formula & space group & theory & result \\
\hline
LiMg2Ga & Fm-3m & r2SCAN meta-GGA & average Bader volume of Li 3.9 Å3; average Bader volume of Mg 8.2 Å3; average Bader volume of Ga 52.1 Å3 \\
calcium copper silicide CaCuSi & P-6m2, #187 & r2SCAN meta-GGA & density of states at the Fermi energy 0.46 per eV per atom \\